Calculated properties

tetragonal YIr4B4 (P42/nmc), (001) slab; r²SCAN; adsorption energy of whole CH4 in r2SCAN -0.35 eV
AlTi4N3 (P63/mmc), (10-10) surface; PET-MAD; adsorption energy of whole N2 by a learned potential, which relaxed the structures -0.96 eV
tetragonal Sr16IrV7O32 (P4/mmm); r2SCAN+U; energy of formation -2.93 eV/atom
orthorhombic Hf24Si15Sb (Imm2), (110) slab; r²SCAN; surface energy 2.09 J/m2
CaPtGe (Pnma), (201) surface; PBEsol; work function 3.37 eV
GdBN2 (R-3c); r2SCAN+rVV10, without spin-orbit coupling, averaged at 300 K, over all directions; mean hole mass 1.77 mₑ
tetragonal BaLa5Te8 (I-4), temperature: 300; Boltzmann equation in r2SCAN+rVV10 (remark: without scattering by electrons; metallic, and in good metals electrons carry most of the heat; the lattice part leaves out scattering by electrons, so may be too high); mean lattice thermal conductivity at 300 K by the Boltzmann equation in r2SCAN 1.00 W/(m K); lattice thermal conductivity in its worst direction at 300 K by the Boltzmann equation in r2SCAN 0.98 W/(m K); ratio of the best direction's lattice thermal conductivity to the worst's at 300 K by the Boltzmann equation in r2SCAN 1.04
monoclinic Mn5Ga (C2/m), (010) slab; r²SCAN; surface energy 1.42 J/m2
α-SnWO4, Al interstitial (Al_i); a hydrogen-like model (on r2SCAN's band mass) (remark: a hydrogen-like estimate); defect's donor level, below the conduction-band bottom 0.02 eV
monoclinic Hf15AgSi16 (Cm); r²SCAN; net moment 0.00 μB/atom
tetragonal Cd3BeS4 (I-42m), start: r²SCAN; GW (G0W0@r2SCAN); calculated band gap 3.09 eV
tetragonal Tc3FeGa4 (P4/mmm), (111) slab; r²SCAN; surface energy 1.42 J/m2
alpha-NaVO3, (010) slab; r2SCAN+rVV10; surface energy 0.50 J/m2
In2AlN3 (Cmc21); r2SCAN+rVV10; bulk modulus 166 GPa
triclinic ordered Hf0.25Zr0.75O2 (P-1); HSE06; calculated least direct gap 5.34 eV
rhombohedral VHSe2 (R3m); r2SCAN+rVV10; barrier to sliding 1.33 meV/Å²; barrier to sliding, at the harder gap if there are two 1.33 meV/Å²
Zr3AlC2 MAX phase (P63/mmc); HSE06; calculated band gap 0.00 eV
monoclinic Ta2Te2Se (C2/m); HSE06; calculated band gap 0.00 eV
orthorhombic FeCo5 (Cmmm), neutral missing Co atom (V_Co); r²SCAN; change of the net moment by a vacancy -1.43 μB
SmPd2Ga (Pnma); r²SCAN; density 9.60 g/cm³; energy above competing phases -19 meV/atom; states at Fermi level 0.48 per eV per atom
orthorhombic MgAl2GeN4 (Pmn21); r²SCAN; shear modulus 111 GPa; Young's modulus 278 GPa
BaUO3 (Pnma); r2SCAN+rVV10; density 8.23 g/cm³; energy above competing phases -27 meV/atom; cohesive energy 6.80 eV/atom; vs experimental value: BaUO3 (cubic perovskite, Pm-3m): density 8.25 g/cm³
orthorhombic Sr3Pd2Ga9 (Immm); r2SCAN+rVV10; net moment 0.00 μB/atom
monoclinic Ag2CdGeTe3Se (Cm), (010) slab; r²SCAN (remark: on (010), next to Ag, Cd and Te); barrier to splitting adsorbed H2 in r2SCAN 1.04 eV; barrier to splitting gaseous H2 in r2SCAN 0.965 eV; energy of H2's fragments side by side in r2SCAN 0.37 eV; transition-state energy for splitting H2 in r2SCAN 0.97 eV